Calculated properties

When cubic Ir<sub>6</sub>Ba<sub>4</sub>O<sub>19</sub> (I23, No. 197) is calculated with r2SCAN, the magnitude of e²qQ/h at the Ir site is 424 MHz and the highest-frequency Ir NQR line is 218 MHz.
We ran r2SCAN on tetragonal AuIr<sub>3</sub>La<sub>2</sub>Sb<sub>4</sub> (P-4m2, No. 115) and found that its magnitude of e²qQ/h at the Au site is 130 MHz and its highest-frequency Au NQR line is 64.8 MHz.
When monoclinic OsPb<sub>2</sub>Tl<sub>2</sub>O<sub>6</sub> (C2/m, No. 12) is calculated with r2SCAN, the magnitude of e²qQ/h at the Os site is 98.9 MHz and the highest-frequency Os NQR line is 49.5 MHz.
When tetragonal In<sub>4</sub>AuAg<sub>3</sub>Ba<sub>2</sub> (P-4m2, No. 115) is calculated with r2SCAN, the magnitude of e²qQ/h at the Au site is 90.2 MHz and the highest-frequency Au NQR line is 45.1 MHz.
When Ca2Rh4AuSb3 (P-4m2) is calculated with r2SCAN, the magnitude of e²qQ/h at the Au site is 8.78 MHz and the highest-frequency Au NQR line is 4.39 MHz.
When orthorhombic HgBa<sub>2</sub>F<sub>6</sub> (Immm, No. 71) is calculated with r2SCAN, the magnitude of e²qQ/h at the Hg site is 42.7 MHz and the highest-frequency Hg NQR line is 21.8 MHz.
When monoclinic AlHg<sub>2</sub>NaF<sub>8</sub> (C2/m, No. 12) is calculated with r2SCAN, the magnitude of e²qQ/h at the Hg site is 147 MHz and the highest-frequency Hg NQR line is 73.9 MHz.
We ran r2SCAN on tetragonal AuPt<sub>4</sub>Ba<sub>2</sub>As<sub>3</sub> (P-4m2, No. 115) and found that its magnitude of e²qQ/h at the Au site is 128 MHz and its highest-frequency Au NQR line is 63.9 MHz.
We ran r2SCAN on orthorhombic Zn<sub>3</sub>IrLa (Cmcm, No. 63) and found that its magnitude of e²qQ/h at the Ir site is 526 MHz and its highest-frequency Ir NQR line is 263 MHz.
We ran r2SCAN+rVV10 on orthorhombic HgCeCsTe<sub>3</sub> (Cmcm, No. 63) and found that its magnitude of e²qQ/h at the Hg site is 134 MHz and its highest-frequency Hg NQR line is 68.6 MHz.
When orthorhombic IrSrSb (Pnma, No. 62) is calculated with r2SCAN, the magnitude of e²qQ/h at the Ir site is 331 MHz and the highest-frequency Ir NQR line is 166 MHz.
When orthorhombic IrCuNa<sub>2</sub>F<sub>7</sub> (Imma, No. 74) is calculated with r2SCAN, the magnitude of e²qQ/h at the Ir site is 138 MHz and the highest-frequency Ir NQR line is 71.7 MHz.
We ran r2SCAN+rVV10 on tetragonal Bi<sub>4</sub>Au<sub>2</sub>Ba (P4<sub>2</sub>/mnm, No. 136) and found that its magnitude of e²qQ/h at the Au site is 18.5 MHz and its highest-frequency Au NQR line is 10.4 MHz.
We ran r2SCAN on LaHg3 (P63/mmc) and found that its magnitude of e²qQ/h at the Hg site is 119 MHz and its highest-frequency Hg NQR line is 67.2 MHz.
When tetragonal Zn<sub>7</sub>AuBa<sub>2</sub> (P-4m2, No. 115) is calculated with r2SCAN, the magnitude of e²qQ/h at the Au site is 230 MHz and the highest-frequency Au NQR line is 115 MHz.
When rhombohedral Al<sub>3</sub>AuSc<sub>2</sub> (R-3m, No. 166) is calculated with r2SCAN, the magnitude of e²qQ/h at the Au site is 94.7 MHz and the highest-frequency Au NQR line is 47.4 MHz.
When trigonal HgCa<sub>2</sub>Tl<sub>3</sub>F<sub>9</sub> (P-3m1, No. 164) is calculated with r2SCAN, the magnitude of e²qQ/h at the Hg site is 30.7 MHz and the highest-frequency Hg NQR line is 15.3 MHz.
When orthorhombic Pt<sub>3</sub>Hf<sub>2</sub>Sc (Pmmn, No. 59) is calculated with r2SCAN, the magnitude of e²qQ/h at the Hf site is 248 MHz and the highest-frequency Hf NQR line is 52.3 MHz.
We ran r2SCAN on LaFe2GeN (Cmcm) and found that its magnitude of e²qQ/h at the N site is 0.146 MHz.
When tetragonal In<sub>2</sub>Au<sub>4</sub>Ba (I4/mmm, No. 139) is calculated with r2SCAN, the magnitude of e²qQ/h at the Au site is 93.9 MHz and the highest-frequency Au NQR line is 53.1 MHz.
When tetragonal Zn<sub>3</sub>Au<sub>4</sub>Pd (I4/mmm, No. 139) is calculated with r2SCAN, the magnitude of e²qQ/h at the Au site is 108 MHz and the highest-frequency Au NQR line is 54.2 MHz.
When La3Mg3Pt2Au (P-62m) is calculated with r2SCAN, the magnitude of e²qQ/h at the Au site is 78.0 MHz and the highest-frequency Au NQR line is 39.0 MHz.
When Ca2AuBi (P4/mmm) is calculated with r2SCAN+rVV10, the magnitude of e²qQ/h at the Au site is 227 MHz and the highest-frequency Au NQR line is 113 MHz.
When tetragonal Hg<sub>2</sub>Mg (I4/mmm, No. 139) is calculated with r2SCAN, the magnitude of e²qQ/h at the Hg site is 170 MHz and the highest-frequency Hg NQR line is 85.1 MHz.